According to r²SCAN+rVV10, K3OAt (No. 221) has a field gradient Vzz (K) of -8.36 ×10²¹ V/m², a field gradient's asymmetry (K) of 0.00, a quadrupole coupling size (K) of 12.2 MHz, a highest NQR line (K) of 6.09 MHz, a field gradient Vzz (O) of 0.00 ×10²¹ V/m² and a field gradient Vzz (At) of 0.00 ×10²¹ V/m².

At the r²SCAN shifted to the HSE06 gap level, NaMgHgF5 (No. 15) shows a refractive index at long wavelengths of 1.49, an electronic permittivity of 2.22, a refractive index at 589 nm of 1.51, a birefringence at long wavelengths of 0.062, a birefringence at 589 nm of 0.069 and a Abbe number of 42.

At the DFT (r2SCAN) level, ScMgZr2C (No. 123) shows a states at the Fermi level of 0.46 per eV per atom.

At the DFT (r2SCAN) level, AgAl3 (No. 2) shows a unscreened plasma energy of free electrons of 8.33 eV, a least unscreened plasma energy over polarisations of 7.94 eV, a lowest plasmon of 15.09 eV, a plasmonic quality −ε1/ε2 at 633 nm of 1.0, a sunlight absorbed by an opaque piece of 17 % and a daylight through a 10 nm film of 13 %.

At the DFT (r2SCAN) level, Cu2AlBSe4 (No. 82) shows a mean Bader charge (Cu) of 0.41 e, a mean Bader charge (Al) of 2.20 e, a mean Bader charge (B) of 0.81 e and a mean Bader charge (Se) of -0.96 e.

At the DFT (r2SCAN) level, Dy3BeCrS7 (No. 173) (remark: 4f levels left out; 4f moments left out) shows a gap slope with pressure of -44.9 meV/GPa, a theoretical gap slope with log volume of 2.77 eV, a theoretical least direct gap slope with log volume of 2.60 eV, a log moment slope with log volume of 0.20 and a hydrostatic bulk modulus of 61.8 GPa.

According to DFT (r2SCAN), RuRhPt2 (P4mm) has a theoretical band gap with spin-orbit coupling of 0.00 eV.

At the DFT (r2SCAN) level, PrCoAl4 (No. 51) shows a states at the Fermi level of 0.24 per eV per atom.

According to DFT (r2SCAN), Ta3Zn2N (No. 213) has an absorption of a small sphere in water (400 to 700 nm) of 13 μm²/μm³ and an absorption of a small sphere in water (700 to 1350 nm) of 3.9 μm²/μm³.

According to DFT (r2SCAN), YCu9Ga2 (No. 141) has a unscreened plasma energy of free electrons of 4.38 eV, a lowest plasmon of 13.25 eV, a plasmonic quality −ε1/ε2 at 633 nm of 1.2, a sunlight absorbed by an opaque piece of 25 %, a daylight through a 10 nm film of 36 % and a width of hyperbolic range of 0.00 eV.

According to DFT (r2SCAN), Nb4InSiC2 (No. 187) has a nearest neighbours (Nb–C) of 2.19 Å, a nearest neighbours (Nb–Si) of 2.65 Å and a nearest neighbours (Nb–In) of 3.03 Å.

According to r²SCAN+rVV10, CoPdTe4 (No. 10) has an elastic constant (C11) of 57.3 GPa, an elastic constant (C12) of 34.5 GPa, an elastic constant (C13) of 31.9 GPa, an elastic constant (C22) of 124 GPa, an elastic constant (C23) of 52.3 GPa and an elastic constant (C33) of 137 GPa.

At the DFT (r2SCAN) level, Ba5In2Sb (No. 140) shows an energy of formation of -0.7 eV/atom.

At the DFT (r2SCAN) level, CoNi2InN (P4/mmm) shows a volume of 11 Å³/atom.

According to r²SCAN+rVV10, KNp2Se6 (No. 71) has a plasma frequency of 0.88 eV, a rms Fermi velocity of 1.53 ×10⁵ m/s, a resistivity times mean free path of 108 ×10⁻¹⁶ Ω m², a lowest plasma frequency of 0.14 eV, a highest plasma frequency of 1.42 eV and a resistivity times mean free path along best axis of 42.3 ×10⁻¹⁶ Ω m².

According to DFT (r2SCAN), Ca2Pt2In (No. 71) has a shear modulus of 34.8 GPa, a Young's modulus of 91.5 GPa, a Poisson ratio of 0.32, a density of 8.62 g/cm³, a hydrostatic bulk modulus of 78.7 GPa and a universal anisotropy index of 0.59.